Simulation summary

Task: estimate the vdW-DF-C09 result for Zn substituting for Na (Zn_Na) (site 2 of 2) in Bi1 Br6 K1 Na2 in R3, rhombohedral (on 1 of 6 sublattice sites).
Answer: net spin moment of the cell 1 μB and largest spin moment on one atom 0.489 μB

Q: What does PET-OMat-S (machine-learned potential) give for a neutral Sb vacancy defect (Vac_Sb) in indium(III) antimonide-I (Sb-rich environment, 32 atoms per supercell)?
A: The formation energy is 2.09 eV.